With PBE0-D3(BJ)//ωB97X-D3(BJ), we obtain for the gas-phase dissociative ionization e⁻ + RuCl(CO) → RuCl⁺ + CO + 2 e⁻ (remark: not checked against measurements; a ground state's spin is unsure) an E_th (thermochemical, 0 K) of 10.17 eV.

Calculations on the gas-phase dissociative ionization e⁻ + AlMe(SiMe3) → AlMe⁺ + SiMe3 + 2 e⁻ with r²SCAN-D4//ωB97X-D3(BJ) (remark: not checked against measurements) yield an E_th (thermochemical, 0 K) of 9.11 eV.

Calculations on the gas-phase dissociative ionization e⁻ + GeF2Cl2 → GeFCl2⁺ + F + 2 e⁻ with r²SCAN-D4//ωB97X-D3(BJ) (remark: not checked against measurements) yield an E_th (thermochemical, 0 K) of 14.06 eV.

Calculations on the gas-phase dissociative ionization e⁻ + Si2HCl5 → SiCl3 + SiHCl2⁺ + 2 e⁻ (parent molecule: pentachlorodisilane) with PBE0-D3(BJ)//ωB97X-D3(BJ) (remark: not checked against measurements) yield an E_th (thermochemical, 0 K) of 11.05 eV.